Computed values

HCOOH on hydroxylated β-Ga2O3(010) (5.8 terminal and 5.8 bridging OH per nm²), molecularly adsorbed at 0.73 per nm² by r2SCAN+rVV10 (remark: partly dissociated, with a bond stretched by over 18%; at best metastable, as a reacted form is lower in r2SCAN+rVV10) -> E_def,surf 0.82 eV, adsorbate distortion energy 0.84 eV, interaction energy (E_int) of the distorted fragments, adsorbate and surface -2.96 eV, nonlocal correlation contribution to the adsorption energy (dispersion) -0.24 eV, change in zero-point energy upon adsorption -0.03 eV, top harmonic vibrational wavenumber of the adsorbate 3005 cm⁻¹
F2 adsorbed on bare rutile TiO2(110), coverage 0.87 per nm², intact by r2SCAN+rVV10 (remark: at best metastable, as a reacted form is lower in r2SCAN+rVV10) -> E_def,surf 0.03 eV, adsorbate distortion energy 0.04 eV, interaction energy (E_int) of the distorted fragments, adsorbate and surface -0.40 eV, nonlocal correlation contribution to the adsorption energy (dispersion) -0.13 eV, change in zero-point energy upon adsorption 0.02 eV, top harmonic vibrational wavenumber of the adsorbate 744 cm⁻¹
adsorbed methanol on the bare (110) surface of niobium, molecularly adsorbed at 0.81 per nm² by r2SCAN+rVV10 (remark: at best metastable, as a reacted form is lower in r2SCAN+rVV10) -> E_def,surf 0.09 eV, adsorbate distortion energy 0.05 eV, interaction energy (E_int) of the distorted fragments, adsorbate and surface -1.19 eV, nonlocal correlation contribution to the adsorption energy (dispersion) -0.23 eV, change in zero-point energy upon adsorption 0.03 eV, top harmonic vibrational wavenumber of the adsorbate 3484 cm⁻¹
HBr adsorbed on low-cristobalite SiO2(101) with a surface Si–H density of 4.9 nm⁻², molecularly adsorbed at 0.61 per nm² by r2SCAN+rVV10 -> E_def,surf 0.02 eV, adsorbate distortion energy 0.00 eV, interaction energy (E_int) of the distorted fragments, adsorbate and surface -0.27 eV, nonlocal correlation contribution to the adsorption energy (dispersion) -0.11 eV, change in zero-point energy upon adsorption 0.04 eV, top harmonic vibrational wavenumber of the adsorbate 2495 cm⁻¹
SiMe3(NMe2) adsorbed on hydroxylated α-Al2O3(1-102), with 4.1 terminal OH and 4.1 bridging OH per nm², molecularly adsorbed at 0.82 per nm² by r2SCAN+rVV10 -> E_def,surf 0.06 eV, adsorbate distortion energy 0.02 eV, interaction energy (E_int) of the distorted fragments, adsorbate and surface -0.89 eV, nonlocal correlation contribution to the adsorption energy (dispersion) -0.41 eV